{"formula": "Ag4 Ba1 Sb2", "sg": "P4_2/mnm, no. 136", "xc": "PET-OMAD-S (machine-learned potential)", "formation enthalpy [eV/atom]": -0.31}
{"formula": "F2 Ru1 Y2 (100) surface", "sg": "I4/mmm, no. 139", "case": "12.2 Å thick", "xc": "PBEsol", "E_surf [J/m²]": 1.19}
{"formula": "Bi1 K4 Rb2 Sb1", "sg": "P-6m2, no. 187", "xc": "PBEsol", "bulk modulus B_0 [GPa]": 12}
{"formula": "MnGe (manganese monogermanide)", "sg": "P6/mmm, no. 191", "case": "(10-10) facet, 7.2 Å thick", "xc": "r²SCAN+rVV10", "density of electronic states g(E) within roughly 0.2 eV on either side of the Fermi level [states/eV per atom]": 0.528, "spin polarisation of the electronic states near the Fermi level [%]": -7.99, "highest spin moment of any atom [μB]": 3.123}
{"formula": "B1 Ca1 Pt3", "sg": "P-6m2, no. 187", "case": "neutral antisite Ca on the Pt sublattice (CaPt), 30 atoms per supercell", "xc": "r²SCAN+SOC", "density of electronic states g(E) within roughly 0.4 eV on either side of the Fermi level [states/eV per atom]": 0.297}
{"formula": "Cr5 S8", "sg": "C2/m, no. 12", "case": "neutral N at an interstitial site (N_i), in the chromium-rich limit, using a cell of 26 atoms", "xc": "rMS-RPBEl", "remark": "not the ground state; doubtful: it includes the strain energy of another functional's geometry", "defect formation energy [eV]": 2.87}
{"formula": "NbTi2Se6", "sg": "C2/m", "xc": "r²SCAN+rVV10", "average distance from Se to its 3 nearest neighbors [Å]": 2.567}
{"formula": "Al3 Zr5", "sg": "I4/mcm, no. 140", "xc": "PBEsol", "mean atomic volume [Å³ per atom]": 20.0}